Computed values

- Li3WO3F3 (R3): PBEsol volume 10.3 Å³/atom
- Ti3In (Pm-3m): vdW-DF3-opt1 volume 17.4 Å³/atom
- YRhAuIn (Pmmm): HSE06 volume 19.6 Å³/atom
- tetragonal BaNi2As2: rSCAN volume 20.0 Å³/atom
- AlB4N5 (I-4m2), pressurized to 5 GPa: PET-MAD-S 1.6 (machine-learned potential) volume 6.6 Å³/atom
- ZrTi2ZnIn2 (I4/mmm): r2SCAN+SOC volume 18.7 Å³/atom
- ZrHgTe2 (R-3m): AM05 (remark: doubtful: it relaxed to a cell whose proportions differ from the given one's by over 8%) volume 28.0 Å³/atom
- ScFeGa5 (P4/mmm): r2SCAN+rVV10 volume 15.7 Å³/atom
- Cu2CdTiS2Se2 (Fmm2): HSE06 volume 22.0 Å³/atom
- SrMg4Sc (F-43m), +0.8% uniaxial deformation along [110]: HSE06 volume 27.1 Å³/atom